Calculated properties

compound & case & method & remark & electron energy at the peak of the ionization cross section [eV] \\
\hline
gaseous AlH2I & name: dihydridoiodoaluminium & binary-encounter-Bethe (BEB) theory on G0W0 levels//ωB97X-D3(BJ) & not checked against measurements & 52 \\